Relaxed structures from a DFT study of Cr on Ta's site in Ta2O5 (C2/c)

They can include metastable forms and reference structures, such as a clean host or a free molecule. Learned potentials proposed many of the starting structures, and made any amorphous part.

A periodic cell (CrO50Ta19, net moment 3 μB), relaxed in DD-RSH-CAM with forces of up to 0.16 eV/Å left:
70
Lattice="6.4114 -7.3006 0.0282 -7.7548 -2.4335 5.341 -5.068 -7.3006 -5.3974" pbc="T T T"
Ta -0.885 -13.347 -4.143
O -5.37 -6.792 -4.043
Ta -3.649 -10.911 -3.948
Cr -3.457 -6.065 -3.811
O -1.794 -14.919 -3.371
O -1.788 -10.07 -3.364
O 2.148 -11.941 -2.792
O -4.272 -9.471 -2.803
O -0.8 -12.433 -2.587
O -7.208 -9.982 -2.619
O -0.789 -7.559 -2.583
O -3.287 -11.833 -2.049
O 3.128 -9.407 -2.022
O -3.271 -6.964 -2.015
Ta -7.846 -8.525 -1.495
Ta -1.426 -10.904 -1.442
O -6.073 -7.822 -1.416
Ta -1.453 -6.091 -1.449
Ta -4.238 -13.337 -1.301
O -6.052 -12.791 -1.313
Ta 2.139 -10.983 -1.291
O 0.343 -10.297 -1.348
Ta -4.29 -8.471 -1.263
Ta 2.101 -6.083 -1.261
O 0.338 -5.419 -1.347
O -2.526 -14.306 -0.676
O -8.854 -11.856 -0.715
O -2.45 -9.393 -0.694
O 3.959 -6.97 -0.652
O -2.456 -4.533 -0.685
O -4.921 -14.96 -0.123
O -4.935 -9.969 -0.134
O 1.477 -7.544 -0.096
O -4.936 -5.112 -0.113
O 1.457 -2.687 -0.106
O -7.85 -14.377 0.072
O -1.496 -11.932 0.062
O -7.843 -9.465 0.055
O -1.468 -7.038 0.103
O -1.479 -2.182 0.085
O -3.97 -12.511 0.647
O -10.308 -10.086 0.586
O -3.958 -7.619 0.659
O 2.458 -5.191 0.694
O -3.953 -2.759 0.669
Ta -8.577 -10.932 1.192
Ta -2.143 -8.516 1.246
Ta -8.548 -6.1 1.22
Ta -2.14 -3.659 1.224
O -6.759 -11.597 1.279
O -0.348 -9.178 1.328
O -6.752 -6.731 1.302
Ta -4.995 -10.968 1.395
Ta 1.432 -8.546 1.434
Ta -4.984 -6.055 1.443
O -0.347 -4.299 1.352
O -3.133 -10.054 1.995
O -9.503 -7.624 1.983
O -3.109 -5.196 2.016
O -5.623 -9.49 2.549
O 0.8 -7.051 2.587
O -5.597 -4.609 2.596
O -8.543 -5.102 2.744
O -2.138 -7.552 2.785
O -4.631 -2.092 3.329
O -4.621 -6.981 3.353
Ta -2.812 -10.946 3.91
Ta -2.792 -6.078 3.933
O -1.027 -10.274 4.051
Ta -5.655 -3.588 4.147

A periodic cell (CrO50Ta19, charge +1, net moment 2 μB), relaxed in DD-RSH-CAM with forces of up to 0.18 eV/Å left:
70
Lattice="6.4114 -7.3006 0.0282 -7.7548 -2.4335 5.341 -5.068 -7.3006 -5.3974" pbc="T T T"
Ta -0.901 -13.329 -4.139
O -5.335 -6.727 -4.071
Ta -3.653 -10.902 -3.931
Cr -3.571 -5.983 -3.756
O -1.781 -14.925 -3.353
O -1.766 -10.064 -3.37
O 2.112 -11.868 -2.783
O -4.266 -9.451 -2.816
O -0.804 -12.422 -2.584
O -7.223 -10 -2.602
O -0.79 -7.57 -2.601
O -3.288 -11.817 -2.054
O 3.15 -9.388 -1.999
O -3.304 -6.945 -2.015
Ta -7.867 -8.542 -1.489
Ta -1.453 -6.089 -1.469
Ta -1.423 -10.913 -1.416
O -6.093 -7.857 -1.389
O 0.332 -5.424 -1.354
Ta -4.239 -13.335 -1.302
O -6.055 -12.797 -1.325
Ta 2.135 -10.941 -1.26
O 0.336 -10.27 -1.321
Ta -4.293 -8.47 -1.26
Ta 2.104 -6.083 -1.282
O -2.538 -14.318 -0.674
O -8.852 -11.859 -0.708
O -2.459 -9.401 -0.693
O 3.954 -6.971 -0.657
O -2.452 -4.532 -0.675
O -4.909 -14.929 -0.097
O -4.942 -9.986 -0.145
O 1.48 -7.54 -0.103
O -4.932 -5.124 -0.132
O 1.492 -2.6 -0.062
O -7.837 -14.393 0.066
O -1.483 -11.945 0.074
O -7.99 -9.499 0.077
O -1.476 -7.05 0.089
O -1.462 -2.174 0.109
O -3.942 -12.504 0.642
O -10.346 -10.049 0.618
O -3.958 -7.642 0.646
O 2.462 -5.176 0.693
O -3.946 -2.755 0.675
Ta -8.441 -11.032 1.234
Ta -2.105 -8.521 1.232
Ta -8.543 -6.113 1.235
Ta -2.138 -3.666 1.226
O -6.69 -11.651 1.319
O -0.331 -9.19 1.332
O -6.753 -6.764 1.29
O -0.336 -4.297 1.344
Ta -4.904 -10.953 1.399
Ta 1.439 -8.526 1.426
Ta -4.973 -6.105 1.39
O -3.125 -10.062 1.987
O -9.543 -7.622 1.993
O -3.126 -5.202 2.01
O -5.627 -9.486 2.531
O -5.639 -4.631 2.518
O 0.809 -7.047 2.582
O -2.14 -7.555 2.771
O -8.54 -5.113 2.751
O -4.626 -6.975 3.343
O -4.642 -2.114 3.336
Ta -2.802 -10.947 3.934
Ta -2.791 -6.091 3.92
O -1.006 -10.285 4.017
Ta -5.653 -3.653 4.027
